Calculated properties

Hf5In3 in P4/mmm
functional: BEEF-vdW
remark: doubtful: it includes the strain energy of another functional's geometry
formation enthalpy: -0.12 eV per atom

Ta3Ga2N in P4132, No. 213
functional: DFT-PBEsol
formation enthalpy: -0.63 eV per atom

Hf6ZrTiN2 in Fm-3m
functional: DFT-PBEsol
formation enthalpy: -0.76 eV per atom

LaYCu2O4 in P-3m1, No. 164
functional: DFT-r2SCAN
formation enthalpy: -2.51 eV per atom